The point defect Ga_{Al} in In2Al in No. 15 (1 of 8 replaced) was studied in DFT-PBEsol, where its density of states within about 0.4 eV of the Fermi energy equals 0.407 states/eV per atom.
Within DFT (r2SCAN), the point defect W_{Ta} in Zr3TaSi2 in No. 42 (1 of 6 replaced) is found to have a density of states within about 0.4 eV of the Fermi energy of 0.443 states/eV per atom.
The point defect Ag_{Pd} in Pt5Pd2Zn in No. 55 (1 of 8 replaced) was studied in HISS, where its density of states within about 0.4 eV of the Fermi energy equals 0.626 states/eV per atom.
The point defect Au_{Si}[0] in V6AuSi in No. 200 (32 atoms per supercell) was studied in r2SCAN+D3(BJ), where its density of states within about 0.4 eV of the Fermi energy equals 1.116 states/eV per atom, its net spin magnetization integrated over the cell equals 0.000 Bohr magnetons and its maximum site-projected spin moment equals 0.000 Bohr magnetons.
The point defect V_{Au}[0] (site 3 of 5) in Au5Ag in No. 38 (36 atoms per supercell) was studied in DFT (r2SCAN), where its density of states within about 0.4 eV of the Fermi energy equals 0.286 states/eV per atom.
Within DFT (r2SCAN), the point defect Zn_{Fe} in Ta4FeP in No. 124 (1 of 4 replaced) is found to have a density of states within about 0.4 eV of the Fermi energy of 0.735 states/eV per atom.
NbV2B6 in No. 166 was studied in DFT (LDA), where its density of states within about 0.4 eV of the Fermi energy equals 0.452 states/eV per atom.
The point defect V_{In}[0] in MgCuIn4 in No. 140 (24 atoms per supercell) was studied in DFT (r2SCAN), where its density of states within about 0.4 eV of the Fermi energy equals 0.349 states/eV per atom.
Within r2SCAN+SOC, Pd3CuGa2 in No. 15 is found to have a density of states within about 0.4 eV of the Fermi energy of 0.256 states/eV per atom.
Ca2CuGa3Al4 in No. 21 was studied in DFT-PBEsol, where its density of states within about 0.4 eV of the Fermi energy equals 0.276 states/eV per atom.
VMo2NbS8 in Cm was studied in BEEF-vdW, where its density of states within about 0.4 eV of the Fermi energy equals 0.549 states/eV per atom.
Within vdW-DF-cx, the point defect Rb_{Ba} in BaCd2 in No. 74 (1 of 8 replaced) is found to have a density of states within about 0.4 eV of the Fermi energy of 0.728 states/eV per atom.